First-principles data

monoclinic Ga2O3, substitutional Mo on the Ga site, charge 0, spin 3/2, on the Ga site with 6 O at a mean 2.00 Å, about Cs symmetry, nucleus: Ga with 4 O at 1.83 to 1.87 Å, 3.43 Å from the atom with the most spin, mean of 2 alike by r2SCAN on HSE06 geometries -> e²qQ/h for ⁶⁹Ga 14.8 MHz, local spin population from Voronoi analysis 0.004 electrons